LaYO4 [Cm]
functional: DFT-HSE06
calculated VBM–CBM gap: 5.5 eV